Relaxed structures from a DFT study of the aqueous cleavage of the Si-N bond of SiF3-NHSiF3 (a cluster model of silicon nitride) by HF2⁻; 3 further explicit waters

They can include metastable forms and fragments. Learned potentials proposed many of the starting structures.

The products' complex (8 F, 8 H, 1 N, 3 O and 2 Si atoms, charge -1, singlet), relaxed in B3LYP-D4 in a continuum of water:
22
pbc="F F F"
F 0.746 -2.493 -2.989
Si 0.345 -2.635 -1.453
F 1.636 -2.116 -0.651
F 0.328 -4.214 -1.203
N -1.112 -2.014 -0.974
Si 0.423 1.529 -1.06
F 0.313 2.796 0.034
F -0.475 2.306 -2.24
F 0.591 0.11 -1.979
F 1.875 2.115 -1.673
F -1.012 0.847 -0.382
O -1.966 0.815 2.157
O 0.682 0.712 2.751
O 1.426 0.628 0.275
H -1.266 -1.013 -0.84
H -0.304 0.801 2.684
H -1.734 0.897 1.208
H -2.432 1.636 2.377
H 1.132 0.678 1.25
H -1.821 -2.606 -0.547
H 1.639 -0.3 0.074
H 0.988 1.525 3.181

An intermediate (8 F, 8 H, 1 N, 3 O and 2 Si atoms, charge -1, singlet), relaxed in B3LYP-D4 in a continuum of water:
22
pbc="F F F"
F -2.633 -1.795 2.22
Si -1.225 -1.871 1.476
F -1.608 -2.063 -0.069
F -0.617 -3.286 1.904
N -0.128 -0.667 1.827
Si -0.371 1.042 1.566
F -1.887 0.65 0.852
F -1.148 1.945 2.69
F 1.118 1.406 2.27
F 2.376 1.913 -0.637
F -1.214 1.545 -2.159
O 2.127 -0.689 -1.563
O 0.1 1.86 0.171
O -0.425 -0.706 -2.352
H -0.884 0.561 -2.259
H 2.34 0.225 -1.28
H 0.748 -0.954 2.265
H 1.429 1.926 -0.271
H 2.754 -0.888 -2.275
H -0.498 1.808 -0.609
H 0.537 -0.716 -2.074
H -0.89 -1.246 -1.689

An intermediate (8 F, 8 H, 1 N, 3 O and 2 Si atoms, charge -1, singlet), relaxed in B3LYP-D4 in a continuum of water:
22
pbc="F F F"
F 2.876 0.596 -0.533
Si 2.293 0.233 0.906
F 2.165 1.629 1.672
F 3.493 -0.519 1.643
N 0.824 -0.564 0.951
Si 0.498 -2.112 0.245
F -1.113 -2.081 0.806
F 2.107 -2.167 -0.312
F -0.045 -2.241 -1.297
F -1.499 1.749 1.328
F 0.718 -3.538 1.008
O 0.108 2.312 -0.873
O -1.291 0.335 -2.205
O -2.662 0.052 0.099
H -2.033 1.013 0.816
H -0.707 1.037 -1.828
H 0.055 -0.069 1.405
H -0.059 3.204 -1.212
H -0.413 2.254 -0.046
H -0.761 -0.479 -2.178
H -2.281 -0.792 0.422
H -2.271 0.147 -0.816

The reactants' complex (8 F, 8 H, 1 N, 3 O and 2 Si atoms, charge -1, singlet), relaxed in B3LYP-D4 in a continuum of water:
22
pbc="F F F"
F -2.62 -1.352 -0.841
Si -1.343 -1.229 -1.769
F -0.567 -2.614 -1.772
F -1.895 -1.113 -3.26
N -0.405 0.1 -1.351
Si 0.944 0.765 -2.089
F 2.339 0.406 -1.421
F 0.884 2.349 -2.122
F 1.052 0.24 -3.586
F -2.219 0.013 2.259
F -1.298 1.523 0.761
O -0.535 -2.033 1.293
O 1.285 1.853 1.215
O 1.957 -0.79 1.538
H 0.299 1.824 1.149
H 0.344 -1.599 1.375
H -0.756 0.627 -0.509
H -1.16 -1.382 1.663
H 1.477 2.44 1.961
H 2.276 -0.916 2.443
H -1.822 0.711 1.594
H 1.764 0.178 1.467

An intermediate (8 F, 8 H, 1 N, 3 O and 2 Si atoms, charge -1, singlet), relaxed in B3LYP-D4 in a continuum of water:
22
pbc="F F F"
F -1.814 -0.518 -4.494
Si -0.647 -0.803 -3.441
F -1.155 -2.052 -2.591
F 0.563 -1.367 -4.313
N -0.335 0.591 -2.574
Si 0.844 0.758 -1.312
F 2.377 1.209 -1.648
F 0.403 2.35 -1.011
F 1.269 -0.878 -1.527
F 0.026 -1.512 3.893
F -0.573 0.662 4.249
O 0.703 -1.863 1.397
O 0.523 0.395 0.33
O -0.418 1.999 2.011
H 0.124 1.087 1.01
H 0.081 -2.495 1.003
H -0.9 1.41 -2.8
H 0.431 -1.77 2.351
H 0.597 -0.567 0.745
H -0.509 1.513 2.876
H -0.276 -0.426 4.081
H -1.316 2.274 1.766

An intermediate (8 F, 8 H, 1 N, 3 O and 2 Si atoms, charge -1, singlet), relaxed in B3LYP-D4 in a continuum of water:
22
pbc="F F F"
F 2.616 1.378 -0.864
Si 2.277 0.693 0.545
F 2.15 1.938 1.552
F 3.666 0.007 0.957
N 0.921 -0.245 0.615
Si 0.624 -1.723 -0.374
F -0.986 -1.839 0.224
F 2.17 -1.511 -1.061
F 0.281 -2.947 -1.487
F -1.805 2.067 1.216
F 1.181 -2.838 0.758
O -0.851 1.894 -1.346
O -0.067 -0.571 -1.793
O -2.505 -0.203 1.669
H -2.109 1.111 1.406
H -0.374 0.363 -1.567
H 0.197 0.051 1.266
H -1.142 2.028 -0.418
H -0.101 2.497 -1.467
H -0.739 -0.978 -2.363
H -1.973 -0.831 1.121
H -3.43 -0.342 1.41

An intermediate (8 F, 8 H, 1 N, 3 O and 2 Si atoms, charge -1, singlet), relaxed in B3LYP-D4 in a continuum of water:
22
pbc="F F F"
F -1.634 2.529 1.473
Si -1.552 0.97 1.231
F -2.5 0.335 2.342
F -2.231 0.574 -0.142
N 0.041 0.333 1.402
Si 1.397 0.994 0.007
F 1.776 2.176 1.15
F 0.118 1.956 -0.574
F 2.482 -0.079 0.695
F 1.183 -2.614 -0.854
F 2.485 1.606 -1.103
O 0.001 -2.499 1.497
O 0.852 -0.303 -1.066
O -1.04 0.054 -2.943
H -1.791 0.496 -2.516
H -0.899 -2.849 1.424
H 0.435 0.596 2.314
H 0.017 -0.719 1.411
H 0.162 -0.111 -1.753
H 1.042 -1.437 -0.962
H 0.421 -2.672 0.616
H -0.766 0.663 -3.648

An intermediate (8 F, 8 H, 1 N, 3 O and 2 Si atoms, charge -1, singlet), relaxed in B3LYP-D4 in a continuum of water:
22
pbc="F F F"
F -2.07 2.197 -0.252
Si -0.559 2.579 -0.514
F -0.509 3.019 -2.043
F -0.158 3.878 0.293
N 0.515 1.254 -0.265
Si 0.544 0.485 1.623
F 0.582 -0.093 3.192
F 1.56 -0.703 1.018
F 1.843 1.528 1.889
F -0.84 -2.878 1.066
F -0.551 1.737 2.01
O -0.221 -0.63 -2.207
O -0.842 -0.519 1.154
O 0.207 -3.217 -1.396
H 1.151 -3.414 -1.298
H -0.032 -1.569 -1.953
H 1.482 1.527 -0.483
H 0.283 0.487 -0.948
H -1.693 -0.199 1.486
H -0.831 -1.804 1.126
H 0.278 -0.484 -3.025
H -0.141 -3.179 -0.476
